First-principles data

## K2SiTeO6 (space group R3)
r²SCAN+rVV10 results
bulk modulus: 94 GPa

## K3Nb3O6(BO3)2 (space group Pmc21)
r²SCAN results
bulk modulus: 125 GPa

## BaCaFeCu3As4 (space group Cmmm)
r²SCAN results
bulk modulus: 67 GPa

## UO2Cl2 (space group Pnma)
r²SCAN+rVV10 results
bulk modulus: 33 GPa

## CoNi2 (space group Cmcm)
r²SCAN results
bulk modulus: 223 GPa

## MoIr2 (space group Cmcm)
r²SCAN results
bulk modulus: 355 GPa

## Gd4NiHf2O12 (space group P1)
r²SCAN results
bulk modulus: 179 GPa

## CaHg2Cd2O4(OH)Cl (space group C2/m)
r²SCAN+rVV10 results
bulk modulus: 33 GPa